Formula  Symmetry  System  Theory  Result
monoclinic hafnium dioxide  -  Sr_{Hf}-V_{O} associate, net charge -1, electron spin 1/2, host O site with 3 bonds to Hf averaging 2.08 Å, symmetry close to C1  r2SCAN on HSE06 geometries  total spin population on the Hf atoms 0.53 electrons; total spin population on the O atoms 0.31 electrons; total spin population on the Sr atoms 0.16 electrons
HfZrO4 (hafnium zirconate)  Pc, #7  point defect Ta_{Hf}, polar orthorhombic structure, Hf and Zr in alternate (001) atomic planes, charge -1, spin quantum number 1, close to C1 point symmetry  HSE06  total spin population on the Hf atoms 0.06 electrons; total spin population on the O atoms 0.50 electrons; total spin population on the Ta atoms 1.27 electrons; total spin population on the Zr atoms 0.17 electrons